Computed values

trigonal strontium digermanide, Ca incorporated on the Sr sublattice (Ca(Sr)), 1-in-9 replacement; r2SCAN0; calculated widest DOS gap near the Fermi level E_F: 0.905 eV; calculated E_gap (HOMO-LUMO): 0.905 eV